Computed values

Q: What does r²SCAN give for a Zn atom (bonded to 4 O; 2.70 Å from the defect) at interstitial H (charge -1; as H on metal; nearest metals Zn at 1.6 Å, Ga at 1.9 Å, Zn at 2.7 Å, Zn at 3.0 Å and Zn at 3.6 Å) in glassy InGaZnO4 (remark: not checked against measurements; a learned potential made the glass; usually not the lowest form at this charge; without the cell's charged background, about 0.2 eV higher per unit of positive charge; with the core hole its sign may differ)?
A: The initial-state Zn 1s core-level shift (CLS) from the mean Zn binding energy in the defect-free film is -0.05 eV and the Zn 1s binding energy shift in the initial-state approximation, relative to the same atom without the defect is -0.09 eV.

Q: What does r²SCAN give for a Zn atom (neighbours O at 1.88, 1.89 and 1.90 Å; nearest metal Ga at 2.91 Å; 2.22 Å from the defect) at an O vacancy (charge +2; the missing O was bonded to 2 In and 2 Zn; nearest metals Zn at 2.2 Å, Zn at 2.4 Å, In at 2.5 Å, In at 2.7 Å and Ga at 2.9 Å) in a-InGaZnO (In:Ga:Zn = 2:1:1) (remark: not checked against measurements; a learned potential made the glass; includes a lasting rearrangement of the glass; without the cell's charged background, about 0.2 eV higher per unit of positive charge; with the core hole its sign may differ)?
A: The initial-state Zn 1s core-level shift (CLS) from the mean Zn binding energy in the defect-free film is 0.68 eV and the Zn 1s binding energy shift in the initial-state approximation, relative to the same atom without the defect is 0.81 eV.

Task: estimate the r²SCAN result for a Zn atom (with a share of the trapped electrons; neighbours O at 1.95, 2.00 and 2.02 Å; nearest metal Zn at 2.62 Å; 1.8 Å from the defect) at an O vacancy (charge 0; the missing O was bonded to 4 Zn; nearest metals Zn at 1.6 Å, Zn at 1.7 Å, Zn at 1.8 Å, Zn at 1.9 Å and Zn at 2.7 Å) in a-InGaZnO (In:Ga:Zn = 1:3:6) (remark: not checked against measurements; a learned potential made the glass; with the core hole its sign may differ).
Answer: initial-state Zn 1s core-level shift (CLS) from the mean Zn binding energy in the defect-free film 0.99 eV and Zn 1s binding energy shift in the initial-state approximation, relative to the same atom without the defect 0.95 eV

Q: What does r²SCAN give for a Zn atom (with a share of the trapped electrons; neighbours O at 1.91, 2.00 and 2.04 Å; nearest metal In at 2.65 Å; 2.9 Å from the defect) at interstitial H (charge -1; as a hydroxyl; nearest metals Zn at 2.5 Å, In at 2.6 Å, In at 2.6 Å, Ga at 2.7 Å and Zn at 2.9 Å) in a-InGaZnO (In:Ga:Zn = 5:1:6) (remark: not checked against measurements; a learned potential made the glass; it may ionize in a larger cell; metals trap two of the electrons, and in HSE06 such forms are almost never as stable as charge +1; without the cell's charged background, about 0.2 eV higher per unit of positive charge; with the core hole its sign may differ)?
A: The initial-state Zn 1s core-level shift (CLS) from the mean Zn binding energy in the defect-free film is 0.14 eV and the Zn 1s binding energy shift in the initial-state approximation, relative to the same atom without the defect is 0.32 eV.

Q: What does r²SCAN give for a Zn atom (bonded to 4 O; 3.53 Å from the defect) at an O vacancy (charge +2; the missing O was bonded to 1 In and 3 Zn; nearest metals Zn at 2.0 Å, Zn at 2.2 Å, Zn at 2.5 Å, In at 2.6 Å and Zn at 3.4 Å) in amorphous In-Zn-O with In:Zn = 1:1 (remark: not checked against measurements; a learned potential made the glass; without the cell's charged background, about 0.2 eV higher per unit of positive charge; with the core hole its sign may differ)?
A: The initial-state Zn 1s core-level shift (CLS) from the mean Zn binding energy in the defect-free film is 0.62 eV and the Zn 1s binding energy shift in the initial-state approximation, relative to the same atom without the defect is 0.49 eV.

Task: estimate the r²SCAN result for a Zn atom (bonded to 4 O; 2.47 Å from the defect) at interstitial H (charge +1; as a hydroxyl; nearest metals Zn at 2.3 Å, Zn at 2.5 Å, Zn at 2.5 Å, In at 2.6 Å and In at 2.7 Å) in a-InGaZnO (In:Ga:Zn = 3:1:2) (remark: not checked against measurements; a learned potential made the glass; without the cell's charged background, about 0.2 eV higher per unit of positive charge; with the core hole its sign may differ).
Answer: initial-state Zn 1s core-level shift (CLS) from the mean Zn binding energy in the defect-free film -0.18 eV and Zn 1s binding energy shift in the initial-state approximation, relative to the same atom without the defect 0.08 eV

Q: What does r²SCAN give for a Zn atom (bonded to 4 O; to 5 O without the defect; 3.96 Å from the defect) at interstitial H (charge -1; as a hydroxyl; nearest metals Ga at 2.3 Å, In at 2.6 Å, In at 2.7 Å, Ga at 2.7 Å and In at 2.9 Å) in a-InGaZnO (In:Ga:Zn = 2:2:1) (remark: not checked against measurements; a learned potential made the glass; the structure isn't a minimum in HSE06; metals trap two of the electrons, and in HSE06 such forms are almost never as stable as charge +1; without the cell's charged background, about 0.2 eV higher per unit of positive charge; with the core hole its sign may differ)?
A: The initial-state Zn 1s core-level shift (CLS) from the mean Zn binding energy in the defect-free film is 0.07 eV and the Zn 1s binding energy shift in the initial-state approximation, relative to the same atom without the defect is 0.14 eV.

Q: What does r²SCAN give for a Zn atom (bonded to 4 O; 2.98 Å from the defect) (the higher in shift of 2 such) at an O vacancy (charge 0; the missing O was bonded to 2 In and 2 Zn; nearest metals In at 1.5 Å, Zn at 1.9 Å, In at 2.6 Å, Zn at 3.0 Å and Zn at 3.0 Å) in amorphous In-Zn-O with In:Zn = 1:2 (remark: not checked against measurements; a learned potential made the glass; with the core hole its sign may differ)?
A: The initial-state Zn 1s core-level shift (CLS) from the mean Zn binding energy in the defect-free film is 0.65 eV and the Zn 1s binding energy shift in the initial-state approximation, relative to the same atom without the defect is 0.17 eV.

Task: estimate the r²SCAN result for a Zn atom (bonded to 4 O; 2.76 Å from the defect) at an O vacancy (charge +2; the missing O was bonded to 2 In and 1 Zn; nearest metals In at 2.3 Å, Zn at 2.3 Å, In at 2.7 Å, Zn at 2.8 Å and Zn at 2.9 Å) in amorphous In-Zn-O with In:Zn = 1:3 (remark: not checked against measurements; a learned potential made the glass; without the cell's charged background, about 0.2 eV higher per unit of positive charge; with the core hole its sign may differ).
Answer: initial-state Zn 1s core-level shift (CLS) from the mean Zn binding energy in the defect-free film -0.20 eV and Zn 1s binding energy shift in the initial-state approximation, relative to the same atom without the defect 0.12 eV

Q: What does r²SCAN give for a Zn atom (neighbours O at 1.96, 2.00 and 2.00 Å; H at 1.69 and 2.07 Å; nearest metal Ga at 2.94 Å; 1.69 Å from the defect) at an O vacancy holding two H (charge 0; as two H on metals; the missing O was bonded to 1 In, 1 Ga and 2 Zn; nearest metals Zn at 1.7 Å, Ga at 1.9 Å, Zn at 2.3 Å, In at 2.4 Å and Zn at 3.5 Å) in amorphous In-Ga-Zn oxide (In:Ga:Zn = 1:3:2) (remark: not checked against measurements; a learned potential made the glass; with the core hole its sign may differ)?
A: The initial-state Zn 1s core-level shift (CLS) from the mean Zn binding energy in the defect-free film is 0.43 eV and the Zn 1s binding energy shift in the initial-state approximation, relative to the same atom without the defect is 0.67 eV.

Task: estimate the r²SCAN result for a Zn atom (bonded to 5 O; 3.84 Å from the defect) at an O vacancy holding one H (charge +1; as H on metal; the missing O was bonded to 1 In, 1 Ga and 1 Zn; nearest metals Ga at 1.8 Å, Zn at 1.9 Å, In at 2.2 Å, In at 3.5 Å and Ga at 3.5 Å) in amorphous In-Ga-Zn oxide (In:Ga:Zn = 2:1:2) (remark: not checked against measurements; a learned potential made the glass; without the cell's charged background, about 0.2 eV higher per unit of positive charge; with the core hole its sign may differ).
Answer: initial-state Zn 1s core-level shift (CLS) from the mean Zn binding energy in the defect-free film -0.55 eV and Zn 1s binding energy shift in the initial-state approximation, relative to the same atom without the defect 0.06 eV

Q: What does r²SCAN give for a Zn atom (bonded to 4 O; 3.25 Å from the defect) at an O vacancy (charge +2; the missing O was bonded to 1 In, 1 Ga and 1 Zn; nearest metals Ga at 1.9 Å, In at 2.1 Å, Zn at 2.3 Å, Zn at 3.2 Å and Zn at 3.3 Å) in a-InGaZnO (In:Ga:Zn = 1:1:4) (remark: not checked against measurements; a learned potential made the glass; includes a lasting rearrangement of the glass; without the cell's charged background, about 0.2 eV higher per unit of positive charge; with the core hole its sign may differ)?
A: The initial-state Zn 1s core-level shift (CLS) from the mean Zn binding energy in the defect-free film is 0.25 eV and the Zn 1s binding energy shift in the initial-state approximation, relative to the same atom without the defect is 0.23 eV.

Q: What does r²SCAN give for a Zn atom (bonded to 4 O; to 5 O without the defect; 2.90 Å from the defect) at interstitial H (charge -1; as a hydroxyl; nearest metals Ga at 2.4 Å, Ga at 2.4 Å, Ga at 2.5 Å, Ga at 2.5 Å and Ga at 2.6 Å) in amorphous Ga-Zn-O with Ga:Zn = 2:1 (remark: not checked against measurements; a learned potential made the glass; metals trap two of the electrons, and in HSE06 such forms are almost never as stable as charge +1; without the cell's charged background, about 0.2 eV higher per unit of positive charge; with the core hole its sign may differ)?
A: The initial-state Zn 1s core-level shift (CLS) from the mean Zn binding energy in the defect-free film is 0.33 eV and the Zn 1s binding energy shift in the initial-state approximation, relative to the same atom without the defect is 0.49 eV.

Q: What does r²SCAN give for a Zn atom (neighbours O at 1.88, 1.95, 2.01 and 2.28 Å; nearest metal Ga at 2.87 Å; 2.53 Å from the defect) at an O vacancy (charge +2; the missing O was bonded to 2 In, 1 Ga and 1 Zn; nearest metals Zn at 2.5 Å, In at 2.8 Å, Ga at 2.8 Å, In at 3.3 Å and In at 3.5 Å) in amorphous In-Ga-Zn oxide (In:Ga:Zn = 3:2:1) (remark: not checked against measurements; a learned potential made the glass; includes a lasting rearrangement of the glass; without the cell's charged background, about 0.2 eV higher per unit of positive charge; with the core hole its sign may differ)?
A: The initial-state Zn 1s core-level shift (CLS) from the mean Zn binding energy in the defect-free film is 0.83 eV and the Zn 1s binding energy shift in the initial-state approximation, relative to the same atom without the defect is 0.57 eV.

Q: What does r²SCAN give for a Zn atom (with a share of the trapped electrons; neighbours O at 1.94, 2.00 and 2.16 Å; nearest metal Zn at 2.54 Å; 3.7 Å from the defect) at interstitial H (charge -1; as a hydroxyl; nearest metals Zn at 2.4 Å, Zn at 2.4 Å, Zn at 2.6 Å, Zn at 2.6 Å and Zn at 3.3 Å) in amorphous Ga-Zn-O with Ga:Zn = 1:5 (remark: not checked against measurements; a learned potential made the glass; it may ionize in a larger cell; metals trap two of the electrons, and in HSE06 such forms are almost never as stable as charge +1; includes a lasting rearrangement of the glass; without the cell's charged background, about 0.2 eV higher per unit of positive charge; with the core hole its sign may differ)?
A: The initial-state Zn 1s core-level shift (CLS) from the mean Zn binding energy in the defect-free film is 0.46 eV and the Zn 1s binding energy shift in the initial-state approximation, relative to the same atom without the defect is 0.46 eV.

Q: What does r²SCAN give for a Zn atom (bonded to 4 O; 3.94 Å from the defect) at interstitial H (charge -1; as a hydroxyl; nearest metals In at 2.5 Å, In at 2.6 Å, In at 2.8 Å, Zn at 2.8 Å and Ga at 3.0 Å) in a-InGaZnO (In:Ga:Zn = 1:1:2) (remark: not checked against measurements; a learned potential made the glass; metals trap two of the electrons, and in HSE06 such forms are almost never as stable as charge +1; includes a lasting rearrangement of the glass; without the cell's charged background, about 0.2 eV higher per unit of positive charge; with the core hole its sign may differ)?
A: The initial-state Zn 1s core-level shift (CLS) from the mean Zn binding energy in the defect-free film is -0.35 eV and the Zn 1s binding energy shift in the initial-state approximation, relative to the same atom without the defect is 0.18 eV.